DFT results

HSE06 on r2SCAN geometries predicts that a Ga atom (bonded to 4 O; 3.01 Å from the defect) at interstitial H (charge +1; as a hydroxyl; nearest metals Ga at 2.4 Å, Ga at 2.5 Å, Ga at 3.0 Å, Ga at 3.1 Å and Ga at 3.2 Å) in non-crystalline Ga2O3 (remark: such values missed their lab check; a learned potential made the glass) has a ⁷¹Ga quadrupole coupling C_Q (eQV_zz/h) of -17.0 MHz. PBEsol predicts that randomly placed Sn atoms on Ir sites in Ir (No. 225) (5.8 per 100 lattice sites) has a DOS at E_F of 0.90 states/(eV atom). r2SCAN+rVV10 with HSE06 band edges gives Ti on Cd's site in zinc-blende CdTe (F-43m) (with the pure elements as reservoirs) (remark: not checked against measurements) a formation energy (E_F = E_g/2) of 0.13 eV and a stable charge state q at midgap E_F of 1 e. HSE06 ΔSCF on r2SCAN geometries predicts that C on O's site next to interstitial Li in α-quartz SiO2 (P3221) (charge -1, atom: Li with 4 O at 1.76 to 2.19 Å, part of the defect) (remark: such values missed their lab check, which had only other elements) has a Li 1s BE shift referenced to the Li_i defect with charge +1 of -2.96 eV. r2SCAN+rVV10 on rescaled rev-vdW-DF2 geometries gives outward diffusive transport of O at the mixed Si–Ti termination of Ti5Si3(0001) (the most weakly bound atom of an adsorbed layer of 10.4 O atoms/nm² (5 per cell), with the others left on the surface, from its most stable site up to 2.15 Å deep to that on the surface) (remark: not checked against measurements; the slab may have a lower magnetic state; the saddle leads to a state with another adatom moved) an overall energy barrier without zero-point correction of 2.60 eV. r2SCAN molecular dynamics gives a recoiling O atom in HfO2 (monoclinic baddeleyite structure, axes a < b < c, β = 99°, bonded to 4 Hf, 192-atom cell at 0 K, kicked about 3° off [100], 61° from pointing at a bonded neighbour, on a line that passes 1.1 Å from the O atom 2.8 Å ahead) a maximum displacement of the primary knock-on atom after a recoil of 11.9 eV of 1.79 angstrom, a maximum displacement of the primary knock-on atom after a recoil of 14.3 eV of 2.49 angstrom, a maximum displacement of the primary knock-on atom after a recoil of 17.2 eV of 2.92 angstrom, a maximum displacement of the primary knock-on atom after a recoil of 20.6 eV of 3.40 angstrom, a maximum displacement of the primary knock-on atom after a recoil of 24.8 eV of 4.12 angstrom and a maximum displacement of the primary knock-on atom after a recoil of 29.7 eV of 4.30 angstrom. HISS gives yttrium-site silicon (Si_Y) in cubic Y2O3 (on the Y site with 6 O neighbours at a mean 2.28 Å, net spin 0 μB at charge +1 and 1 μB at charge 0) (remark: one charge is never the lowest (negative U); the host also self-traps holes; such values missed their lab check) an emission linewidth at 0 K for hole capture by the 0 charge state of 0.55 eV. transition-state theory with Eckart tunneling on ωB97M-V//ωB97X-D3(BJ) predicts that the abstraction Rh(EtCp)(CO)2(g) + OH(g) → Rh(cyclo[C(CH2CH2)CHCHCHCH])(CO)2(g) + H2O(g) (remark: not checked against measurements) has a log10 of the reaction efficiency k/k_coll at 100 °C in the high-pressure limit of -4.0, a log10 of the reaction efficiency k/k_coll at 200 °C in the high-pressure limit of -4.1, a log10 of the reaction efficiency k/k_coll at 300 °C in the high-pressure limit of -4.1 and a log10 of the reaction efficiency k/k_coll at 400 °C in the high-pressure limit of -4.1.